Simulation summary

We ran ωB97M-V//ωB97X-D3(BJ) on gaseous ScPhCl (name: chloro(phenyl)scandium) (remark: not checked against measurements) and found that its adiabatic IP is 6.15 eV.